Simulation summary

Calculations on orthorhombic Mo$_{3}$C$_{2}$ (space group Fddd) with DFT (r2SCAN) yield a formation energy per atom of -0.04 eV/atom. Experiment gives Mo3C2 (phase not stated) a formation enthalpy of -64 kJ/mol.

With hybrid DFT (HSE06), we obtain for cubic MgPo (space group F$\bar{4}$3m) a computed minimum direct band gap of 1.83 eV.

Calculations on tetragonal LiPd$_{2}$Ga (space group P4/mmm) with DFT (r2SCAN) yield a rigidity modulus of 52 GPa and a modulus of elasticity of 137 GPa.

With DFT (r2SCAN), we obtain for tetragonal CaLu$_{2}$Mg$_{2}$Ti$_{3}$O$_{12}$ (space group I4$_{1}$/acd) a cell volume per atom of 11.9 Å³/atom.

With r2SCAN+rVV10, we obtain for triclinic TeSe$_{2}$ (space group P$\bar{1}$) a rigidity modulus of 14 GPa and a modulus of elasticity of 33 GPa.

Calculations on the (201) surface of Si2C (space group P43212) with DFT (r2SCAN) (remark: may be polar) yield a specific surface energy of 1.86 J/m2.

Calculations on NiCuGaAl (space group F-43m) with DFT (r2SCAN) yield a formation energy per atom of -0.32 eV/atom.

Calculations on LiGaSiSe4 (space group I-4) with r2SCAN+rVV10 yield a cell volume per atom of 23.7 Å³/atom.

Calculations on monoclinic Mg$_{4}$Ni$_{6}$Ge$_{2}$AsO$_{16}$ (space group C2/m) with DFT (r2SCAN) yield a modulus of elasticity of 226 GPa.

With DFT (r2SCAN), we obtain for tetragonal K$_{2}$TlCo$_{8}$Te$_{8}$ (space group P4/mmm) a cell volume per atom of 26.1 Å³/atom.

With r2SCAN+rVV10, we obtain for hexagonal ZnTe (space group P6$_{4}$22) a bulk modulus B$_{0}$ of 57 GPa. Measurements on ZnTe (cubic ZnS type, F-43m) find a bulk modulus of 51 GPa (mean cation polyhedral modulus, equals crystal's by symmetry).

With DFT (r2SCAN), we obtain for rhombohedral Be$_{10}$O$_{7}$N$_{2}$ (space group R3m) a computed minimum direct band gap of 5.71 eV.

With r2SCAN+rVV10, we obtain for PHF4 (space group P21/c) a magnetic moment per atom of 0.00 Bohr magnetons per atom.

With DFT (r2SCAN), we obtain for rhombohedral Ti$_{3}$C$_{2}$Cl$_{2}$ (space group R$\bar{3}$m) a D$_{calc}$ of 3.96 g/cc, an energy relative to competing phases of -4 meV/atom, an atomisation energy per atom of 5.98 eV/atom and a DOS(E$_{F}$) of 0.30 per eV per atom.

Calculations on GaNbN2 (space group P63/mmc) with DFT (PBEsol) yield a bulk modulus B$_{0}$ of 284 GPa.

Calculations on cubic Ca$_{2}$AuP (space group Fm$\bar{3}$m) with DFT (r2SCAN) yield a cell volume per atom of 22.6 Å³/atom.